single Cu adatom at a close-packed step of Ni(100) | RPBE (remark: the same calculation in r2SCAN+rVV10 missed its lab check on barriers) | upper-terrace diffusion barrier (hopping) 0.482 eV | energy barrier for hops parallel to the step, at its lower edge 0.292 eV | Ea for step descent by hopping (initial state at the upper step edge) 0.670 eV | Ehrlich-Schwoebel (ES) barrier, hopping mechanism, as descent saddle minus terrace saddle 0.183 eV | step-edge exchange barrier for downward transport, referenced to the adatom at the upper edge 0.937 eV | additional step-edge barrier for exchange descent, taken as descent saddle energy minus terrace saddle energy 0.450 eV